Calculated properties

## BaCa3Mg4Sb4H4 [I4mm]
r2SCAN results
E_f: -0.77 eV atom⁻¹

## LiLu2NbO6 [P21/c], -0.8% biaxial strain in the (010) plane
PBEsol results
V/N: 11.3 A^3/atom

## zirconium tantalum nitride (Zr₄TaN₄) [I4/m]
LDA (VWN) results
density of states within about 0.2 eV of the Fermi energy: 0.328 states/eV per atom

## HfTi2Pt4Sb4 [Aem2]
OFR2 results
remark: doubtful: it includes the strain energy of another functional's geometry
relative energy vs. I4̄2m ordering: -3.747 meV atom⁻¹